{"compound": "MoReS4", "space_group": "Pmma", "system": "sheet, 2 layers", "method": "DFT-PBE", "density of states within about 0.2 eV of the Fermi level [states/eV per atom]": 0.471}
{"compound": "TiCrSb2", "space_group": "P-3m1", "system": "(10-10) surface, 10.5 Å film", "method": "DFT-PBEsol", "density of states within about 0.2 eV of the Fermi level [states/eV per atom]": 0.628, "spin polarisation near the Fermi level [%]": 4.14, "largest spin moment on one atom [μB]": 2.793}
{"compound": "NiAsSe", "space_group": "P213", "system": "(001) surface, 11.8 Å film", "method": "DFT (r2SCAN)", "density of states within about 0.2 eV of the Fermi level [states/eV per atom]": 0.469}
{"compound": "MnVN2(11-20) surface", "space_group": "R-3m, rhombohedral", "system": "7.2 Å thick film", "method": "DFT-PBE", "density of states within about 0.2 eV of the Fermi level [states/eV per atom]": 0.691, "spin polarisation near the Fermi level [%]": 2.11}
{"compound": "MnNiSeTe", "space_group": "P3m1, trigonal", "method": "DFT-PBE", "remark": "doubtful", "density of states within about 0.2 eV of the Fermi level [states/eV per atom]": 0.470, "mean Fermi velocity [10⁵ m/s]": 3.902, "spin polarisation near the Fermi level [%]": 38.26, "largest spin moment on one atom [μB]": 3.688}
{"compound": "WGeSi", "space_group": "I4mm", "method": "rev-vdW-DF2", "density of states within about 0.2 eV of the Fermi level [states/eV per atom]": 0.184, "mean Fermi velocity [10⁵ m/s]": 4.757}
{"compound": "Au2AgSn", "space_group": "P-6m2, hexagonal", "method": "DFT-PBEsol", "density of states within about 0.2 eV of the Fermi level [states/eV per atom]": 0.509, "elastic constant C11 [GPa]": 88.25, "elastic constant C12 [GPa]": 102.3, "elastic constant C13 [GPa]": 89.02, "elastic constant C33 [GPa]": 147.1, "elastic constant C44 [GPa]": 28.23}
{"compound": "niobium disulfide", "space_group": "P63/mmc, hexagonal", "method": "PBE+D3(BJ)", "density of states within about 0.2 eV of the Fermi level [states/eV per atom]": 0.848}
{"compound": "theta-Al2Cu(1 0 1) surface", "space_group": "I4/mcm, tetragonal", "system": "11.3 Å thick film", "method": "DFT (LDA)", "density of states within about 0.2 eV of the Fermi level [states/eV per atom]": 0.380}
{"compound": "ordered Ba0.5Sr0.5Ga1.5Al0.5(11-20) surface", "space_group": "P3m1, trigonal", "system": "6.6 Å thick film", "method": "DFT-PBEsol", "density of states within about 0.2 eV of the Fermi level [states/eV per atom]": 0.686}
{"compound": "YMnAs2", "space_group": "P4/nmm, tetragonal", "method": "DFT-PBE", "density of states within about 0.2 eV of the Fermi level [states/eV per atom]": 0.420, "spin polarisation near the Fermi level [%]": 1.53, "largest spin moment on one atom [μB]": 1.875}
{"compound": "SnBi(1 0 0) surface", "space_group": "I-4m2, tetragonal", "system": "12.4 Å thick film", "method": "DFT-PBEsol", "density of states within about 0.2 eV of the Fermi level [states/eV per atom]": 0.506}
{"compound": "TiTa", "space_group": "Cmmm", "method": "optB86b-vdW", "density of states within about 0.2 eV of the Fermi level [states/eV per atom]": 1.732, "mean Fermi velocity [10⁵ m/s]": 3.665}
{"compound": "ordered W0.5Mo0.5Si2", "space_group": "C2/m, monoclinic", "method": "DFT-PBE", "density of states within about 0.2 eV of the Fermi level [states/eV per atom]": 0.088}
{"compound": "PdNiInSb(1 0 0) surface", "space_group": "Pmn21, orthorhombic", "system": "3.6 Å thick film", "method": "optB88-vdW", "density of states within about 0.2 eV of the Fermi level [states/eV per atom]": 0.652}
{"compound": "Ni2CuSn", "space_group": "Ama2", "method": "BLYP", "density of states within about 0.2 eV of the Fermi level [states/eV per atom]": 0.565}
{"compound": "TiMoN2(11-20) surface", "space_group": "P-6m2, hexagonal", "system": "7.2 Å thick film", "method": "DFT-PBE", "density of states within about 0.2 eV of the Fermi level [states/eV per atom]": 0.670}
{"compound": "rock-salt LaSe", "space_group": "Fm-3m", "system": "(001) surface, 18.3 Å film", "method": "PW91", "density of states within about 0.2 eV of the Fermi level [states/eV per atom]": 0.603}
{"compound": "TiWGe2Si2", "space_group": "C2, monoclinic", "method": "DFT-PBE", "density of states within about 0.2 eV of the Fermi level [states/eV per atom]": 0.411}
{"compound": "orthorhombic nickel germanide(0 1 0) surface", "space_group": "Pnma, orthorhombic", "system": "3.4 Å thick film", "method": "DFT-PBE", "density of states within about 0.2 eV of the Fermi level [states/eV per atom]": 0.757}
{"compound": "CaSiGe(11-20) surface", "space_group": "R3m, rhombohedral", "system": "11.7 Å thick film", "method": "DFT (r2SCAN)", "density of states within about 0.2 eV of the Fermi level [states/eV per atom]": 0.233}
{"compound": "WPb2", "space_group": "P6222", "method": "DFT-PBE", "density of states within about 0.2 eV of the Fermi level [states/eV per atom]": 0.598}
{"compound": "Ti2CN(11-20) surface", "space_group": "R-3m, rhombohedral", "system": "6.0 Å thick film", "method": "DFT-PBEsol", "density of states within about 0.2 eV of the Fermi level [states/eV per atom]": 0.551}
{"compound": "ZrTi3N4", "space_group": "R-3m", "system": "(11-20) surface, 4.6 Å film", "method": "DFT (r2SCAN)", "density of states within about 0.2 eV of the Fermi level [states/eV per atom]": 0.475}